HSE06 on r2SCAN geometries predicts that Ga-site Na at a c-type TSD in hexagonal gallium mononitride (GaN) (space group P6$_3$mc, no. 186) (screw dislocation, b = [0001], line parallel to b, lowest-energy core configuration found, 1 defect per 10.4 Å of dislocation length) (remark: the same calculation in r2SCAN missed its lab check in Si) has a segregation energy from the bulk (charge state -2) to the dislocation core (charge state +1), Fermi level at mid-gap, sign chosen so that positive means attraction of 3.43 eV, a binding energy to the dislocation in charge state +1 (positive = attractive) of 5.70 eV, a binding energy to the dislocation in charge state 0 (positive = attractive) of 4.33 eV, a binding energy to the dislocation in charge state -1 (positive = attractive) of 3.02 eV and a binding energy to the dislocation in charge state -2 (positive = attractive) of 1.90 eV.

r2SCAN+rVV10//rev-vdW-DF2 gives the surface reaction AlH$_2$Cl_ads → AlHCl_ads + H_ads on single-crystal Mo(110) (remark: this method puts whole depositions too far uphill) a reaction energy at infinite separation of the adsorbed species of -0.28 eV.

r2SCAN+rVV10 gives the reaction O-H* + HfI4 → O-HfI3* + HI (first ligand exchange) on SiO$_2$(101) surface (α-cristobalite) bearing 4.9 OH/nm² as single silanols (1.63 nm² slab cell) a Hf-O bond length of the newly formed bond in the product of 1.88 angstrom.

ωB97M-V//ωB97X-D3(BJ) predicts that gas-phase elimination of atomic bromine from BBr$_2$I⁺ yielding BBrI⁺ (remark: not checked against measurements) has a fragmentation energy at 0 K of 1.42 eV.